Calculated properties

crystal & symmetry & case & functional & remark & result \\
\hline
Na4InBr5 & I4/m & (100) facet, 9.6 Å film & DFT-PBEsol & - & γ_surf 0.2 J m⁻² \\
Mn9SiGe2 & P-3m1 & - & PET-OMat-S (machine-learned potential) & - & average volume per atom 12 Å³ per atom \\
Ca2Rh & Fm-3m & (111) facet, 15.7 Å film & hybrid DFT (HSE06) & doubtful: it includes the strain energy of another functional's geometry & γ_surf 0.5 J m⁻² \\
Bi2InSb3Te9 & P3m1 & Pb substituting for Bi (PbBi) (site 1 of 2), 1 in 6 & HSE06+D3(BJ) & - & calculated E_LUMO − E_HOMO 0.000 eV \\
In2GaTeSe2 & Cm & sheet, 2 layers & HSE06+D3 & doubtful & IP 5.5 eV \\
NaLiInGaS4 & I-4 & - & DFT-PBEsol & - & bulk modulus B 40 GPa \\
ZrVAt6 & P-31m & neutral Zr antisite on the At site (Zr_At), 24-atom cell & MGGAC & - & maximum local spin moment 2.678 μB \\
Ag2HgSnSe2Te2 & C2 & Mn substituting for Ag (MnAg), 1 in 8 & hybrid DFT (HSE06) & doubtful: the moment doesn't fit the electron count, so bands are partly filled on this k-mesh & calculated largest gap near E_F 0.233 eV; calculated E_LUMO − E_HOMO 0.000 eV; total magnetization of the cell 4.5 μB; maximum local spin moment 4.553 μB \\
AgAl & P2_1/m & (001) facet, 19.9 Å film & PET-OMat-S (machine-learned potential) & - & γ_surf 0.9 J m⁻² \\
wolframite-type InVO4 & P2/c & Zr substituting for In (Zr_In), 1 in 4 & r²SCAN+rVV10 & - & energy of substitution -5.4 eV \\
ordered ZnS0.5Se0.5 & Pmc2_1 & neutral Zn vacancy (VZn) (site 1 of 4), 32-atom cell, from the pure elements & hybrid DFT (HSE06) & doubtful: it includes the strain energy of another functional's geometry & E_form 4.2 eV \\
Ni3CuAl2 & Cmmm & (100) facet, 6.9 Å film & DFT (LDA) & - & vacuum work function 4.7 eV \\
BeHgS2 & R3m & Ga substituting for Hg (GaHg), 1 in 13 & DFT-PBEsol & doubtful & energy of substitution -0.7 eV \\
Zr6In2N & Fm-3m & O substituting for N (ON), 1 in 4 & DFT (r2SCAN) & - & lattice parameter along the a axis 9.003 Å; mean distance between the dopant and its 6 nearest neighbours 2.293 Å; ΔV_atom/V_atom -0.140 % \\
K2P2O5F2 & C2/c & - & hybrid DFT (HSE06) & - & calculated largest gap near E_F 7.093 eV; calculated E_LUMO − E_HOMO 7.093 eV \\
CoCl3 & C2/m & two-dimensional structure, 1 layer & r²SCAN+rVV10 & - & IP 7.2 eV \\
SrRuFeGe2 & I-4m2 & - & PET-OMat-S (machine-learned potential) & - & elastic tensor component C44 53.54 GPa; Poisson's ratio (Voigt–Reuss–Hill average) 0.270 \\
Sc5Ge3 & P6_3/mcm & W substituting for Sc (WSc) (8-fold site), 1 in 20 & WC & - & near-Fermi-level density of states (DOS, window half-width ≈ 0.4 eV) 0.696 states/eV per atom \\
IrRh2CoAl4 & R-3m & (11-20) surface, 4.2 Å film & r²SCAN+rVV10 & - & net magnetization 0.2 μ_B/atom \\
ordered Sn0.125Ge0.25Si0.625 & P3m1 & Co substituting for Si (CoSi) (site 4 of 10), 1 in 30 & DFT (r2SCAN) & - & energy of substitution 1.8 eV \\
Ba2Pd4ZnAs3 & P-4m2 & neutral Zn antisite on the As site (ZnAs) (4-fold site), 30-atom cell & hybrid DFT (HSE06) & - & near-Fermi-level density of states (DOS, window half-width ≈ 0.4 eV) 0.416 states/eV per atom \\
Ti2MoCo & P4/mmm & - & LDA (VWN) & - & net magnetization 0.0 μ_B/atom \\
AgNO3 & R-3c & Hg substituting for Ag (HgAg), 1 in 6 & DFT (r2SCAN) & - & energy of substitution 1.0 eV \\
Cs2IrOCl5 & Cmcm & N substituting for O (NO), 1 in 4 & hybrid DFT (HSE06) & - & calculated E_LUMO − E_HOMO 1.981 eV; total magnetization of the cell 7 μB; maximum local spin moment 0.870 μB \\